Relaxed structures from a DFT study of the reaction Ga-O + HCl → Ga-Cl + H-O of one molecule with one Ga-O bond in amorphous InGaZnO4

They can include metastable forms, forms that only their symmetry keeps from distorting, and reference structures, such as a clean host or a free molecule. Many lattices were held, and may come from another functional. Learned potentials proposed many of the starting structures, and made any amorphous part.

A cell of the film with the gas or its products, at a minimum along the reaction's path (1 Cl, 15 Ga, 1 H, 15 In, 60 O and 15 Zn atoms), relaxed in r2SCAN+rVV10:
107
Lattice="11.1948 -0.2622 -0.1347 -0.2633 10.8024 -0.077 -0.1299 -0.0784 10.6733" pbc="T T T"
O 5.021 0.483 0.057
O 1.114 4.057 0.117
O 10.16 1.848 0.245
O 3.952 6.311 0.167
O 3.986 3.096 0.342
O 9.525 7.569 0.279
O 7.923 10.165 0.277
O 7.111 2.681 0.405
Ga 3.241 7.986 0.544
Ga 0.088 7.132 0.583
Zn 6.561 8.843 0.724
Ga 9.574 9.365 0.684
Zn 8.373 1.232 0.829
Ga 5.615 5.947 0.765
Zn 2.58 5.039 0.9
Zn 8.354 6.208 0.936
Zn 0.479 1.028 0.964
In 10.441 3.86 1.106
H 4.561 9.889 1.199
O 1.815 7.168 1.321
In 3.481 1.266 1.431
O 4.655 8.928 1.43
O 6.723 7.214 1.738
Cl 1.955 9.842 1.828
O 10.876 5.859 1.937
O 5.598 4.649 1.978
O 8.52 4.627 1.986
Ga 7.094 3.437 2.155
O 9.726 9.872 2.458
O 8.345 1.843 2.681
O 4.618 0.231 2.945
O 0.777 1.336 2.875
O 2.443 4.812 2.86
O 10.866 3.383 3.09
Zn 10.132 1.379 3.269
O 3.205 2.393 3.269
In 1.536 6.728 3.386
Ga 1.46 3.155 3.497
Ga 4.434 9.259 3.532
O 6.046 2.809 3.602
Zn 9.8 5.313 3.623
Ga 6.896 7.229 3.6
In 4.451 4.218 3.653
O 8.728 7.114 3.822
Ga 9.716 8.662 3.842
Zn 0.836 10.439 3.769
O 6.197 8.861 4.037
O 3.408 7.748 4.064
O 0.368 8.547 4.134
Ga 3.983 1.095 4.495
O 5.97 5.978 4.581
In 7.717 2.235 4.7
O 8.765 4.253 4.94
O 0.42 5.891 4.953
O 9.794 1.568 5.217
O 4.303 10.237 5.23
O 2.229 0.232 5.251
O 1.196 3.082 5.364
O 9.419 9.571 5.419
O 3.615 4.803 5.462
Zn 10.417 3.379 5.558
In 4.219 6.816 5.918
O 7.499 0.553 5.972
O 4.087 2.066 6.028
Zn 0.521 7.69 5.974
In 7.296 5.256 6.075
In 6.106 9.607 6.118
O 6.665 3.19 6.334
Ga 2.833 9.808 6.437
In 1.649 4.824 6.462
Ga 9.488 0.416 6.676
In 2.069 1.759 6.778
O 10.093 7.012 6.799
O 7.176 7.901 6.766
Ga 8.957 8.39 6.792
O 2.262 6.71 6.89
In 4.669 3.745 7.114
O 4.253 8.633 7.116
O 1.206 9.12 7.221
O 5.384 5.726 7.338
Ga 6.943 1.707 7.499
O -0.192 4.231 7.525
O 0.248 1.228 7.864
O 3.11 0.236 8.002
O 8.749 1.756 7.967
O 2.676 3.51 7.958
O 8.015 5.445 7.971
O 9.047 9.83 7.956
O 6.294 0.054 8.148
In 10.05 5.615 8.32
Zn 6.484 6.834 8.529
Zn 1.825 7.593 8.482
O 5.904 2.853 8.709
In 10.452 2.497 8.92
In 0.964 10.451 8.945
In 4.395 9.884 8.971
Zn 7.464 9.861 8.99
Zn 7.499 4.056 9.403
O 0.394 6.806 9.51
O 6.03 8.5 9.512
O 2.684 8.84 9.711
Zn 2.301 2.956 9.757
O 9.451 4.222 9.857
O 6.793 5.694 10.21
Ga 5.347 2.17 10.323
O 1.903 1.168 10.471
O -0.321 10.09 10.537

A cell of the film after the reaction (1 Cl, 15 Ga, 1 H, 15 In, 60 O and 15 Zn atoms), relaxed in r2SCAN+rVV10:
107
Lattice="10.9419 -0.1545 -0.3054 -0.1543 10.8275 0.1585 -0.3011 0.157 10.7519" pbc="T T T"
Zn 6.919 0.854 -0.148
In 5.37 5.5 0.18
Zn 5.576 8.709 0.542
O 1.695 9.3 0.462
O 0.344 3.602 0.622
Ga 3.027 -0.005 0.858
O 1.618 6.166 0.944
O 8.884 7.349 0.906
In 10.187 1.272 0.987
O 4.315 7.137 1.205
O 2.927 1.959 1.264
Ga 8.382 9.128 1.344
O 4.545 10.213 1.334
O 6.241 1.781 1.377
O 9.941 10.07 1.446
Ga 4.673 2.797 1.506
O 9.126 3.136 1.587
O 4.718 4.58 2.175
In 0.558 8.891 2.331
O 6.761 9.058 2.323
Zn 7.756 2.409 2.622
In 0.051 4.172 2.643
In 3.022 6.04 2.572
Ga 8.858 6.64 2.683
In 5.813 0.085 2.789
O 7.015 6.389 2.797
O 2.011 10.528 2.766
O 0.208 2.052 3.154
O 9.826 8.136 3.248
In 2.319 1.725 3.254
O 1.973 7.705 3.302
O 4.452 1.687 3.413
O 2.034 4.305 3.427
O 7.711 0.629 3.461
O 9.868 5.332 3.483
Ga 6.014 7.877 3.517
Ga 5.803 5.049 3.685
O 6.753 3.477 3.763
O 4.692 6.661 4.016
Zn 2.878 9.211 4.089
O 4.831 9.396 4.389
H 7.739 5.129 4.846
In 10.739 1.856 4.985
Zn 10.406 8.918 4.96
In 5.574 2.408 5.052
O 4.537 4.251 5.175
O 6.934 5.511 5.233
O 9.801 10.702 5.225
Ga 8.206 0.487 5.294
O 2.033 1.932 5.283
O 8.752 2.349 5.397
Zn 10.421 5.674 5.369
Cl 7.571 8.397 5.353
O 1.507 9.512 5.506
In 2.456 4.045 5.552
O 6.279 0.54 5.743
Zn 4.224 6.646 5.861
O 0.343 4.071 5.953
O 10.648 7.411 6.233
Ga 4.958 9.815 6.293
O 2.465 5.987 6.452
In 1.844 0.326 6.664
Ga 8.371 3.55 6.731
O 8.929 5.303 6.673
Ga 7.482 6.489 6.776
O 3.924 0.239 6.948
O 3.852 8.28 6.855
O 6.578 3.095 7.024
In 1.73 7.956 7.065
Zn 5.196 4.445 7.168
O 5.691 6.311 7.329
O 8.317 0.356 7.392
O 0.338 1.565 7.433
Zn 6.59 1.204 7.65
O 3.522 3.548 7.566
Zn 0.286 3.507 7.823
O 5.974 9.253 7.791
O 9.389 3.179 8.236
Zn 10.143 7.309 8.243
Zn 2.695 5.232 8.32
O 8.139 7.359 8.312
O 1.599 9.728 8.377
Zn 9.691 1.228 8.478
Ga 5 7.742 8.521
In 7.838 9.461 8.724
Ga 3.797 10.655 8.936
O 1.065 6.927 9.003
O 5.387 1.083 9.088
Zn 4.021 2.539 9.127
O 9.881 9.143 9.083
O 1.361 4.171 9.239
O 3.807 6.404 9.294
O 3.994 9.011 9.655
O 2.799 0.915 9.771
O 9.601 5.683 9.799
Ga 0.456 10.232 9.757
Ga 7.892 6.625 10.112
O 6.147 7.449 10.109
O 8.417 1.646 10.176
In 8.679 3.749 10.218
O 0.151 1.105 10.265
Zn 1.498 2.609 10.449
O 7.024 4.988 10.356
Ga 0.449 5.419 10.352
O 4.268 3.74 10.545
In 2.47 7.711 10.48
O 7.095 9.957 10.645

A cell of the film with the gas or its products, at a minimum along the reaction's path (1 Cl, 15 Ga, 1 H, 15 In, 60 O and 15 Zn atoms), relaxed in r2SCAN+rVV10:
107
Lattice="10.7623 0.0658 0.0979 0.0632 10.8061 0.1781 0.0955 0.1814 10.9394" pbc="T T T"
In 1.732 4.61 0.195
In 9.729 2.13 0.271
O 7.712 8.428 0.274
In 6.543 4.733 0.389
O 2.821 10.745 0.355
O 8.428 0.423 0.694
O 5.341 1.817 0.763
O 2.322 2.635 0.766
O 7.521 3.03 0.908
O 0.148 9.019 0.933
O 0.39 6.36 1.101
In 3.773 6.953 1.122
Ga 4.188 0.49 1.183
Ga 9.651 5.365 1.168
O 10.448 3.732 1.496
O 5.437 9.958 1.695
O 3.004 5.075 1.825
O 5.851 6.236 1.793
Zn 7.421 7.476 1.909
O 10.775 1.032 1.973
In 1.575 10.283 2.024
Ga 6.473 2.169 2.244
O 2.526 8.293 2.278
Zn 3.332 3 2.364
O 8.777 6.235 2.573
Zn 0.302 7.685 2.64
O 3.28 0.93 2.724
In 9.053 10.723 2.853
O 5.198 3.252 3.211
O 7.655 8.946 3.195
In 0.129 2.591 3.279
O 7.046 0.81 3.414
Zn 5.357 5.252 3.388
Zn 6.05 9.962 3.513
Cl 8.248 3.205 3.558
Zn 2.121 5.214 3.619
O 2.023 3.241 3.958
O 10.09 9.107 3.987
Ga 8.804 5.399 4.165
O 3.853 6.058 4.153
O 1.119 6.771 4.228
Zn 2.921 7.996 4.161
O 1.665 10.168 4.301
Ga 3.213 0.18 4.412
O 9.876 1.024 4.447
O 4.525 9.643 4.543
O 10.391 4.543 4.56
O 6.923 5.189 4.848
Ga 8.326 8.609 4.901
Zn 5.076 2.744 5.088
H 6.901 4.256 5.152
Zn 8.039 1.19 5.383
O 9.011 6.88 5.399
Ga 10.804 10.292 5.42
O 6.579 8.058 5.604
O 3.728 1.326 5.721
Ga 0.121 6.742 5.767
Zn 2.429 2.817 5.911
Zn 3.867 5.844 6.036
O 3.443 7.899 6.003
O 8.767 9.963 6.134
O 6.574 2.312 6.245
Zn 10.103 3.883 6.325
Ga 5.028 8.946 6.254
O 4.064 3.848 6.365
In 7.16 6.383 6.664
O 0.603 8.254 6.682
O 9.036 2.357 6.756
O 6.097 10.426 6.825
O 0.591 10.784 7.026
O 0.956 3.022 7.104
O 10.626 5.588 7.23
O 5.277 6.058 7.473
In 5.102 1.201 7.58
O 2.562 5.738 7.585
Ga 7.631 3.061 7.847
O 8.059 4.87 7.766
In 2.513 7.759 7.868
In 7.686 9.764 8.027
In 10.384 1.506 8.135
Ga 1.29 4.533 8.192
O 4.411 8.806 8.156
Ga 0.129 9.297 8.186
O 7.556 7.661 8.392
In 4.466 4.336 8.459
O 3.49 1.004 8.8
O 5.975 2.842 8.792
In 9.366 6.097 8.981
O 9.46 10.359 9.007
In 5.576 7.33 9.159
O 1.725 9.16 9.242
O 2.675 3.692 9.283
O 8.651 2.378 9.358
O 10.365 7.852 9.465
Zn 3.534 9.945 9.627
O 6.505 10.773 9.612
O 0.214 4.787 9.698
O 0.602 1.575 9.839
Ga 2.42 1.898 10.07
O 5.113 5.519 10.161
Zn 6.991 1.707 10.356
O 2.523 6.836 10.373
Ga 0.969 7.871 10.668
O 4.855 8.5 10.725
O 8.454 5.756 10.826
Zn 9.36 9.766 10.917
Ga 6.331 9.643 11.079

A cell of the film after the reaction (1 Cl, 15 Ga, 1 H, 15 In, 60 O and 15 Zn atoms), relaxed in r2SCAN+rVV10:
107
Lattice="10.7623 0.0658 0.0979 0.0632 10.8061 0.1781 0.0955 0.1814 10.9394" pbc="T T T"
In 1.832 4.637 0.131
In 9.758 2.094 0.286
In 6.546 4.678 0.34
O 7.723 8.414 0.254
O 2.825 10.75 0.368
O 8.439 0.397 0.685
O 5.376 1.812 0.778
O 2.297 2.654 0.752
O 0.478 6.274 1.041
O 0.139 8.947 0.974
O 7.557 3.074 1.067
Ga 9.695 5.337 1.115
In 3.815 6.981 1.114
Ga 4.204 0.486 1.187
O 10.335 3.679 1.564
O 5.868 6.226 1.721
O 5.466 9.964 1.697
O 3.075 5.076 1.799
O 0.027 0.939 1.896
Zn 7.439 7.442 1.88
In 1.585 10.242 2.045
Ga 6.458 2.191 2.298
O 2.61 8.323 2.253
Zn 3.267 2.958 2.386
O 8.981 6.38 2.531
Zn 0.119 7.609 2.615
O 3.274 0.907 2.719
In 9.049 10.73 2.85
O 5.119 3.197 3.236
O 7.651 8.912 3.206
In 0.068 2.62 3.304
Zn 5.233 5.171 3.255
O 7.088 0.824 3.425
Zn 6.069 9.972 3.519
Zn 2.098 5.236 3.563
O 1.98 3.265 3.943
Cl 7.959 3.363 3.948
O 10.076 9.15 4.01
Ga 8.759 5.483 4.101
O 3.818 6.069 4.122
Zn 2.887 8.001 4.145
O 1.082 6.798 4.175
O 1.686 10.162 4.318
Ga 3.238 0.188 4.424
O 9.855 1.069 4.451
O 10.344 4.579 4.524
O 6.806 5.784 4.465
H 6.555 6.752 4.494
O 4.547 9.647 4.548
Ga 8.35 8.638 4.921
Zn 5.204 2.786 5.148
Zn 8.046 1.157 5.443
O 9.031 6.902 5.42
Ga 10.821 10.335 5.404
O 6.592 8.057 5.617
O 3.761 1.337 5.722
Ga 0.14 6.73 5.754
Zn 2.468 2.823 5.875
Zn 3.875 5.846 6.001
O 3.43 7.89 5.987
O 8.764 9.99 6.155
O 4.097 3.864 6.337
Zn 10.086 3.878 6.286
Ga 5.012 8.925 6.258
O 6.57 2.185 6.378
In 7.192 6.319 6.647
O 0.626 8.217 6.705
O 9.055 2.345 6.793
O 6.089 10.36 6.863
O 0.6 10.769 7.02
O 0.968 3.011 7.056
O 10.643 5.57 7.216
O 5.301 6.058 7.431
In 5.114 1.149 7.629
O 2.584 5.708 7.579
O 8.089 4.828 7.737
Ga 7.628 3.025 7.878
In 2.519 7.729 7.877
In 7.698 9.739 8.045
In 10.411 1.502 8.132
Ga 1.297 4.502 8.165
O 4.396 8.77 8.155
Ga 0.142 9.282 8.183
In 4.48 4.329 8.423
O 7.584 7.623 8.37
O 3.486 0.968 8.811
O 5.981 2.864 8.857
In 9.388 6.082 8.967
O 9.478 10.35 9.01
In 5.599 7.321 9.141
O 2.694 3.661 9.255
O 1.724 9.153 9.255
O 8.645 2.391 9.413
O 10.373 7.839 9.48
O 6.517 10.778 9.612
O 0.237 4.756 9.694
Zn 3.537 9.912 9.65
O 0.613 1.548 9.836
Ga 2.427 1.88 10.076
O 5.13 5.507 10.117
O 2.58 6.852 10.331
Zn 7.011 1.69 10.397
Ga 0.998 7.85 10.665
O 4.88 8.518 10.701
O 8.465 5.723 10.809
Zn 9.383 9.732 10.913
Ga 6.353 9.646 11.08
